Calculated properties

Formula; Space group; Case; Theory; Remark; Result
C49 TiSi2; Cmcm; +1.5% biaxial strain in the (001) plane; TPSS; doubtful: the average over energy may be far from the value at the Fermi level itself, and can even change the other way; density of states within about 0.2 eV of the Fermi level 0.270 states/eV per atom
AuPd3; Pm-3m; on the lattice of AuCu3; PW91; doubtful; density of states within about 0.2 eV of the Fermi level 1.089 states/eV per atom
MnSnNBi; P3m1; -; RPBE; not the ground state; "density of states within about 0.2 eV of the Fermi level 0.517 states/eV per atom; mean Fermi velocity 3.994 10⁵ m/s; spin polarisation near the Fermi level -2.63 %; largest spin moment on one atom 3.955 μB"
InN; P-6m2; -; LDA; -; "density of states within about 0.2 eV of the Fermi level 0.162 states/eV per atom; mean Fermi velocity 4.122 10⁵ m/s; energy relative to the wurtzite structure 556.1 meV/atom"
GeScInTe4; I-4m2; -; PBE; -; density of states within about 0.2 eV of the Fermi level 0.423 states/eV per atom
Ti5Al2C3 MAX phase; -; -; LDA; -; density of states within about 0.2 eV of the Fermi level 0.306 states/eV per atom
Cu2NiSn; Pm; -; r2SCAN; -; density of states within about 0.2 eV of the Fermi level 0.424 states/eV per atom
HgTaO3; Pm-3m; -; vdW-DF; -; "density of states within about 0.2 eV of the Fermi level 0.347 states/eV per atom; shear modulus (Hill average) 68.06 GPa; Young's modulus (Hill average) 182.8 GPa; elastic constant C11 346.5 GPa; elastic constant C12 117.2 GPa; elastic constant C44 47.33 GPa"
PdFe; Pm-3m; on the lattice of CoFe; PBEsol; -; "density of states within about 0.2 eV of the Fermi level 1.326 states/eV per atom; mean Fermi velocity 3.173 10⁵ m/s; spin polarisation near the Fermi level -72.09 %; elastic constant C11 324.8 GPa; elastic constant C12 494.4 GPa; elastic constant C44 192.7 GPa"
Ba2RuNbO6; Fm-3m; -; SCAN; -; "density of states within about 0.2 eV of the Fermi level 0.323 states/eV per atom; spin polarisation near the Fermi level -99.85 %; largest spin moment on one atom 0.779 μB"
NbMo2Se4; C2/m; +2% uniaxial strain along [001]; PBE; -; "density of states within about 0.2 eV of the Fermi level 0.595 states/eV per atom; energy relative to the unstrained cell 2.548 meV/atom; uniaxial stress, positive in tension 2.235 GPa"
Hg4As; R-3m; -; PBE; -; density of states within about 0.2 eV of the Fermi level 0.503 states/eV per atom
GdCuZn; Imm2; -; PBE; -; "density of states within about 0.2 eV of the Fermi level 0.857 states/eV per atom; spin polarisation near the Fermi level 2.95 %; largest spin moment on one atom 6.839 μB"
Ni3Ag3Sn2; Pm; +3% biaxial strain in the (001) plane; LDA; -; "density of states within about 0.2 eV of the Fermi level 0.530 states/eV per atom; energy relative to the unstrained cell 18.73 meV/atom; mean in-plane stress, positive in tension 6.107 GPa"
Cd2AsBr; P-6m2; on the lattice of Cd2AsI; PBEsol; -; "density of states within about 0.2 eV of the Fermi level 0.297 states/eV per atom; mean Fermi velocity 4.351 10⁵ m/s"
BC8 Sn; -; -; r2SCAN; -; density of states within about 0.2 eV of the Fermi level 0.238 states/eV per atom